First-principles data

InPr3N [Pm-3m, cubic] (+1.6% biaxial strain in the (001) plane) was studied in PBEsol, where its electronic DOS in a window of about ±0.2 eV centered on the Fermi energy equals 4.886 states/eV per atom, its spin polarization near EF equals 88.02 %, its maximum atom-resolved spin moment equals 2.009 μB, its E_strain equals 1.998 meV atom⁻¹ and its average in-plane stress (tensile positive) equals 2.096 GPa. Within HSE06, alpha-cristobalite SiO2 [P4_32_12, tetragonal] (+6.75% shear strain between [001] and [100]) is found to have a computed energy gap of 7.46 eV. When unstrained SiO2 (quartz, P3121) is measured, the band gap is 9.0 eV (approximate).